{"formula": "LuYO3", "sg": "P3m1", "xc": "PBE", "elastic constant C13 [GPa]": 99.20, "elastic constant C33 [GPa]": 182.7, "elastic constant C44 [GPa]": 79.21, "Poisson's ratio (Hill average)": 0.372, "longitudinal speed of sound in a polycrystal [km/s]": 5.136, "transverse speed of sound in a polycrystal [km/s]": 2.320}